DFT results

Ca3BiP [Pmmn] was studied in r²SCAN shifted to the HSE06 gap with spin–orbit coupling, where its RI (long-wavelength limit) equals 3.06, its electronic part of the relative permittivity (εel) equals 9.35, its n(589 nm) equals 3.65, its static electronic birefringence equals 0.189, its birefringence at a wavelength of 589 nm equals 0.461 and its lowest photon energy with direct absorption coefficient α_dir ≥ 1 μm⁻¹ equals 1.35 eV.
Within r²SCAN shifted to the HSE06 gap, ilmenite NaBiO₃ [R3̄] is found to have a RI (long-wavelength limit) of 2.01, an electronic part of the relative permittivity (εel) of 4.05, a n(589 nm) of 2.12, a static electronic birefringence of 0.095, a birefringence at a wavelength of 589 nm of 0.109 and a lowest photon energy with direct absorption coefficient α_dir ≥ 1 μm⁻¹ of 2.86 eV.